First-principles data

[MEAM (force field)] cubic MnCo3 in Pm-3m, cubic: θD^el = 435.4 K
[DFT-PBE] InGaAsSb in R3m, neutral As-on-Sb antisite, 28-atom cell, from the pure elements: E_form = -0.46 eV
[DFT-PBE] tetragonal GaBP2 in P-4m2, tetragonal, Fe_Ga, on 1 of 8 sublattice sites: net spin magnetic moment per cell = 1 Bohr magnetons, largest atomic spin magnetic moment = 1.014 Bohr magnetons
[DFT-PBEsol] Sc5Al2N7 in C2/m, neutral N vacancy (site 2 of 4), 42-atom cell: average outward movement of the atoms coordinating the defect site = 0.074 Å, largest displacement magnitude among host-lattice atoms = 0.107 Å
[AM05] CuPt-ordered InGaAs2 in R3m, rhombohedral, Cd_Ga, on 1 of 7 sublattice sites (remark: doubtful: it includes the strain energy of another functional's geometry): energy of substitution = 0.85 eV
[revTPSS] monoclinic GeSi3O8 in C2, monoclinic, Sn_Si (site 1 of 2), on 1 of 6 sublattice sites: theoretical largest eigenvalue gap in the neighborhood of the Fermi level = 4.267 eV, theoretical energy gap between occupied and unoccupied states = 4.267 eV
[r2SCAN+rVV10] cubic ThNi2 in Fd-3m, cubic, Au_Ni, on 1 of 16 sublattice sites: electronic density of states near the Fermi level (within about 0.4 eV) = 1.009 states/eV per atom
[WC] rock-salt TiN in Fm-3m, (110) surface, 9.0 Å film (remark: doubtful: it includes the strain energy of another functional's geometry): surface energy per unit area = 2.90 J/m²
[PBE+D3(BJ)] hexagonal TaSTe in P-6m2, hexagonal: lattice parameter a = 3.374 Å, c-axis lattice parameter = 13.06 Å
[PBE+D3(BJ)] monoclinic WMo3S2Se6 in Cm, monoclinic, V_Se^{×} (site 5 of 6), 24-atom host supercell, chemical potentials taken from the elemental phases: E_form = 3.14 eV
[vdW-DF-cx] tetragonal FeGa3 in P4_2/mnm, tetragonal, (100) slab, thickness t = 12.4 Å (remark: doubtful): workfunction = 4.32 eV
[DFT-PBE] CoFe in C2/m, (100) surface, 4.2 Å film: electronic density of states near the Fermi level (within about 0.2 eV) = 1.590 states/eV per atom, spin polarisation in the vicinity of the Fermi level = -79.78 %, largest atomic spin magnetic moment = 2.917 Bohr magnetons